Calculated properties

| Crystal | Space group | Theory | ⟨m_h*⟩ [m0] |
|---|---|---|---|
| LiGaO2 | Cm | r2SCAN, without spin-orbit coupling, averaged at 300 K, over all directions | 2.49 |
| CdIn2TiO6 (cadmium indium titanium oxide) | No. 146 | r2SCAN, averaged at 300 K, over all directions | 3.69 |
| Zn4Ga2As3I5 | Pmm2 | r2SCAN, without spin-orbit coupling, averaged at 300 K, over all directions | 0.25 |
| Sr2PbTiO6 (strontium lead titanium oxide) | No. 14 | r2SCAN, averaged at 300 K, over all directions | 1.76 |
| NiMnIn2O6 (nickel manganese indium oxide) | No. 14 | r2SCAN+U, averaged at 300 K | 1.62 |
| CsSbO(OH)4 | P-1 | r2SCAN, averaged at 300 K, over all directions | 22.56 |
| In2Zn4As3I5 | No. 25 | r2SCAN, without spin-orbit coupling, averaged at 300 K | 0.23 |
| AlSiP | No. 156 | r2SCAN+rVV10, without spin-orbit coupling, averaged at 300 K, over all directions | 0.52 |
| Sn4Ge4SeS7 | No. 4 | r2SCAN, averaged at 300 K, over all directions | 0.41 |